HSE predicts that GeSiSe4 (No. 82) has a computed least direct gap of 2.87 eV and a computed band gap with spin-orbit coupling of 2.42 eV.
the study of adsorption in HSE06+D4 (starting from r2SCAN's structures) gives the (112) surface of ScRh3P (I4mm) (remark: on one of two sides that nearly tie) an adsorption energy of H by HSE06+D4 of -0.95 eV.
r²SCAN gives Ca2Pt3Sn5 (Pnma) a net magnetic moment of 0.00 μB per atom.
HSE predicts that Ca2PbSnTe4 (No. 123) (remark: without spin-orbit coupling) has a computed band gap of 0.75 eV.
r2SCAN+U gives the neutral oxygen vacancy in CaNi2Fe(PO4)3 (No. 74) (O-rich conditions) a formation energy of 4.20 eV.
r2SCAN+rVV10 gives ScInTe3 (No. 36) a volume of 33.0 Å³ per atom.
r²SCAN predicts that the Ta2CN(001) surface (No. 123) has a surface energy of 1.48 J/m².
r²SCAN gives the SrPtSi3(112) surface (No. 107) a surface energy of 1.03 J/m².
r²SCAN gives ZnRu2O6 (No. 136) a volume of 10.6 Å³ per atom.
r²SCAN predicts that the Sc3Co4P4(121) surface (No. 71) has a work function of 4.16 eV.
r2SCAN+rVV10 gives Ba2ZnAs2 (No. 72) a computed least direct gap of 1.00 eV.
r2SCAN, against HSE06's band edges predicts that Rh on Cu's site in Cu3PSe2S2 (Pmn21) has a defect's donor level, below the conduction-band bottom of 0.98 eV, a defect's acceptor level, above the valence-band top of 1.17 eV and a defect's deepest level, from the nearer band edge of 0.59 eV.